DFT results

Formula & Symmetry & Case & Method & Calculated band gap [eV] \\
\hline
Y3AlTe6 & R-3 & at 4 GPa & LC-ωPBE & 4.7 \\
C6H10O3 & P32 & at 8 GPa & DD-r2SCANH & 8.1 \\
C$_{14}$H$_{10}$Sb$_{4}$ & P$\bar{1}$ & - & HSE06+D3(BJ) & 0.0 \\
Zn3STe2 & P1 & - & HSE & 1.4 \\
RhMoSr$_{2}$O$_{6}$ & R$\bar{3}$ & - & GGA-PBEsol & 0.0 \\
AsNS$_{2}$F$_{6}$ & C2/m & pressure: 4 GPa & LDA & 2.3 \\
SnLiNaF$_{6}$ & P312 & - & HSE & 7.6 \\
Sc$_{2}$Te & P$\bar{3}$m1 & - & r2SCAN+rVV10 & 0.0 \\